r²SCAN on HSE06 geometries run on Si, complex formed by an interstitial F atom and substitutional S, charge 0, spin 1/2, about Cs symmetry, nucleus: S with 3 Si at 2.31 Å and 1 F at 2.47 Å, part of the defect, 2.31 Å from the atom with the most spin (remark: probably depends on the cell's size; sensitive to the k-mesh) finished: ³³S nuclear quadrupole coupling constant = 24.6 MHz, N↑ − N↓ in the atom's Voronoi cell = 0.033 electrons
PBEsol on HSE06 geometries run on monoclinic HfO2 (P21/c), S on O's site next to Si on Hf's site, charge -1, spin 1/2, on the O site with 4 Hf at a mean 2.20 Å, about C1 symmetry, nucleus: S with 1 Si at 2.26 Å and 3 Hf at 2.46 to 2.50 Å, part of the defect, 2.26 Å from the atom with the most spin (remark: this charge is never the stable one) finished: ³³S nuclear quadrupole coupling constant = -13.7 MHz, N↑ − N↓ in the atom's Voronoi cell = 0.129 electrons
HSE06 run on Ge, S–vacancy pair, at the measured lattice, charge +1, spin 1/2, about Cs symmetry, nucleus: S with 3 Ge at 2.41 Å, part of the defect, 3.95 Å from the atom with the most spin (remark: probably depends on the cell's size; sensitive to the k-mesh) finished: ³³S nuclear quadrupole coupling constant = 22.2 MHz, electric field gradient asymmetry parameter = 0.01, N↑ − N↓ in the atom's Voronoi cell = 0.005 electrons, p-orbital spin population in the atom's PAW sphere = 0.001 electrons
HSE06 run on 4H-SiC, complex formed by an interstitial N atom and a S-for-C substitution, 4H polytype, charge 0, spin 1/2, on the hexagonal site of C, about C1 symmetry, nucleus: S with 1 N at 1.59 Å and 3 Si at 2.07 to 2.37 Å, part of the defect, 2.14 Å from the atom with the most spin (remark: this charge is never the stable one) finished: ³³S nuclear quadrupole coupling constant = -32.9 MHz, electric field gradient asymmetry parameter = 0.67, N↑ − N↓ in the atom's Voronoi cell = 0.022 electrons, atomic s spin population ρ_s (PAW sphere) = 0.006 electrons, p-orbital spin population in the atom's PAW sphere = 0.010 electrons, d contribution to the site's PAW-sphere spin magnetisation = 0.002 electrons